PET-MAD-S 1.6 (machine-learned potential) predicts that a neutral missing Sn atom (V_Sn) in Ca2Pd4InSn in No. 164 (32 atoms per supercell, pure elements as reference) has an energy of formation of 2.72 eV.

PBEsol gives a neutral Rh antisite on the Zr site (Rh_Zr) in ZrRhAl5 in No. 123 (28 atoms per supercell, pure elements as reference) an energy of formation of 1.10 eV.

PET-MAD-S 1.6 (machine-learned potential) gives a neutral Cu interstitial in FrAgF5 in C2/m (28-atom cell, from the pure elements) an energy of formation of -1.96 eV.

LDA gives a neutral missing P atom (V_P) (site 3 of 4) in Al7P4As2Sb in No. 160 (56 atoms per supercell, pure elements as reference) (remark: doubtful: it includes the strain energy of another functional's geometry) an energy of formation of 3.99 eV.

r2SCAN predicts that a neutral missing Cu atom (V_Cu) in YCu4Zn2 in No. 139 (28 atoms per supercell, pure elements as reference) has an energy of formation of 0.79 eV.

r²SCAN+D3(BJ) predicts that neutral Li in an interstitial position (Li_i) in In6AlP6As in No. 160 (42 atoms per supercell, pure elements as reference) (remark: doubtful: it includes the strain energy of another functional's geometry) has an energy of formation of 0.19 eV.

r²SCAN+rVV10 predicts that a neutral Rh-on-Co antisite (next to 6 Co, 4 Pt and 2 Rh) in RhCo5Pt2 in I4/mmm (32-atom cell, from the pure elements) (remark: doubtful: it includes the strain energy of another functional's geometry) has an energy of formation of 0.25 eV.

PET-MAD-S 1.6 (machine-learned potential) gives a neutral Zr interstitial (Zr_i) in Hf3ZrIn3 in No. 176 (28 atoms per supercell, pure elements as reference) an energy of formation of 3.54 eV.